Formula  Symmetry  System  Functional  Remark  Computed energy gap [eV]  lab value
WOs3Ir3  P63/m  -  r2SCAN  -  0.00  -
YAu2Ga  Cmcm  -  revTPSS  -  0.00  -
FeSi-type chromium monogermanide  -  -  PBEsol  -  0.00  -
Ti2TaP6TeO24  R3  -  r²SCANh  -  2.59  -
Cd6 Hg3 Li2 Se8 Sn1 Te4  P4̄, no. 81  -  G0W0 with spin-orbit coupling  -  1.26  -
Ba1 Be4 Ca1 N4  P4/nbm, no. 125  -  DD-r²SCANH with spin-orbit coupling  -  3.29  -
Al4 Ga1 P5  Cmc2₁, no. 36  -  G0W0 with spin-orbit coupling  -  2.78  -
Ni31 Pt16 Ti16  Pm, no. 6  spin-unpolarized  r2SCAN  -  0.00  -
Al2 Br6 Pr3 Tb3  Fmmm, no. 69  -  r²SCAN+rVV10  4f levels left out  0.00  -
HgW2Se2S2  R-3m  -  HSE06  -  0.84  -
N2 Re5 Ru1  Pmm2, no. 25  -  r2SCAN  -  0.00  -
Ir1 La8 Nb7 O48 Ti7 W1  P1, no. 1  -  r²SCANh  -  1.83  -
AlF3  Fd-3m  -  an optimally tuned hybrid  -  14.71  AlF3 (R-3c): band gap 11.0 eV (approximate value)
Nb3 O10 V1  C2/m, no. 12  -  r2SCAN  -  1.27  -
Ga3 O5 Rb1  P2₁2₁2₁, no. 19  -  HSE06  -  4.17  -
In3 S6 Y1  P2₁/m, no. 11  -  DD-r²SCANH with spin-orbit coupling  -  2.29  -
Ag1 F3 Mg1  Pnma, no. 62  -  HSE06  -  4.28  -
Al24 H1 Os1 Re23 Si24  P1, no. 1  spin-unpolarized  r2SCAN  -  0.34  -
Bi2Ge2O7  C2/m  -  G0W0 with spin-orbit coupling  -  3.33  -
CaIn(OH)S2  R-3m  -  HSE06+D3  -  2.97  -
Be6 Cl4 F12 Si1  I4̄3m, no. 217  -  HSE06  -  7.88  -
Se1 Sn3 Te2  P3̄m1, no. 164  -  r²SCAN+rVV10  without spin-orbit coupling  0.00  -
N4 Th2 Zr1  Pbam, no. 55  -  r2SCAN  -  0.62  -
Bi2O3  Cmcm  -  HSE06  -  3.50  Bi2O3 (α, monoclinic, P21/c): band gap 2.8 eV